Computed values

[DFT (r2SCAN)] Nb0.5Ta0.5B2 [P6/mmm], random alloy: average nearest-neighbor distance d(Nb–B) = 2.44 Å, average nearest-neighbor distance d(Ta–B) = 2.44 Å
[hybrid DFT (HSE06)] β-La2O6W, W_i center: transition level ε(6+/5+) measured from the VBM = 2.64 eV, transition level ε(6+/5+) measured down from the CBM = 2.10 eV, transition level ε(3+/2+) measured from the VBM = 3.23 eV, transition level ε(3+/2+) measured down from the CBM = 1.51 eV, transition level ε(2+/+) measured from the VBM = 3.85 eV, transition level ε(2+/+) measured down from the CBM = 0.89 eV
[r2SCAN with HSE06 band edges] As3Ga5S3 [Pmm2, #25], S_Ga center, 2h site at (0.5, 0.17, 0.5): transition level ε(2−/3−) measured from the VBM = 1.60 eV, transition level ε(2−/3−) measured down from the CBM = 0.11 eV
[hybrid DFT (HSE06)] RbPt2S3 [R-3m], Cl on S's site: transition level ε(+/0) measured from the VBM = 1.15 eV, donor ionization energy (+/0) = 1.02 eV, acceptor ionization energy (0/−) = 1.83 eV, transition level ε(0/−) measured down from the CBM = 0.34 eV